Computed values

Calculations on the (101̄1) face of Al₄Co (R3̄m, no. 166) (9.8 Å thick layer) with DFT (PBE) yield a density of states within about 0.2 eV of the Fermi energy of 0.608 states/eV per atom, a spin polarisation in the vicinity of the Fermi level of -5.22 % and a maximum spin magnetic moment on a single atom of 0.749 μ_B.

With DFT (PBEsol), we obtain for AlY₂Si₂ (Immm, no. 71) a density of states within about 0.2 eV of the Fermi energy of 0.472 states/eV per atom.

Calculations on the (110) face of NiPdCo (I4mm, no. 107) (7.3 Å thick layer) with DFT (PBEsol) yield a density of states within about 0.2 eV of the Fermi energy of 1.233 states/eV per atom, a spin polarisation in the vicinity of the Fermi level of -73.94 % and a maximum spin magnetic moment on a single atom of 1.996 μ_B.

Calculations on the (10-10) surface of ThNiIn (P-62m) (18.8 Å film) with DFT (r2SCAN) yield a density of states within about 0.2 eV of the Fermi energy of 0.616 states/eV per atom.

Calculations on the (110) face of L10 CuNi (P4/mmm, no. 123) (10.5 Å thick layer) with DFT (LDA) yield a density of states within about 0.2 eV of the Fermi energy of 1.660 states/eV per atom.

Calculations on the (110) face of BaGe₅ (Imma, no. 74) (8.4 Å thick layer) with WC yield a density of states within about 0.2 eV of the Fermi energy of 0.333 states/eV per atom.

With DFT (PBE), we obtain for the (10-10) surface of HfTa2C3 (P-3m1) (5.5 Å film) a density of states within about 0.2 eV of the Fermi energy of 0.541 states/eV per atom.

With DFT (PBEsol), we obtain for the (100) face of PdIrGe (P4/nmm, no. 129) (3.8 Å thick layer) a density of states within about 0.2 eV of the Fermi energy of 0.906 states/eV per atom.

Calculations on GaInNSb (P3m1, no. 156) with DFT (LDA) yield a density of states within about 0.2 eV of the Fermi energy of 0.206 states/eV per atom.

Calculations on a nanosheet of Bi₃Se₄ (R3̄m, no. 166) (2-layer-thick film) with PBE+D3 yield a density of states within about 0.2 eV of the Fermi energy of 0.361 states/eV per atom.

Calculations on the (110) face of bcc potassium metal (11.2 Å thick layer) with DFT (PBEsol) yield a density of states within about 0.2 eV of the Fermi energy of 0.888 states/eV per atom.

Calculations on 2H-niobium disulphide (P6₃/mmc, no. 194) with PBE+D2 yield a density of states within about 0.2 eV of the Fermi energy of 0.867 states/eV per atom.

Calculations on ScH2Cl (P6/mmm) with DFT (LDA) yield a density of states within about 0.2 eV of the Fermi energy of 0.101 states/eV per atom.

With DFT (PBEsol), we obtain for the (100) face of Pd₂SrP₂ (I4/mmm, no. 139) (6.3 Å thick layer) (remark: doubtful) a density of states within about 0.2 eV of the Fermi energy of 0.461 states/eV per atom.

With BLYP, we obtain for the (100) surface of WMo4 (C2/m) (6.5 Å film) a density of states within about 0.2 eV of the Fermi energy of 1.055 states/eV per atom.

With DFT (PBE), we obtain for the (111) face of fluorite-type In₂Au (15.1 Å thick layer) a density of states within about 0.2 eV of the Fermi energy of 0.404 states/eV per atom.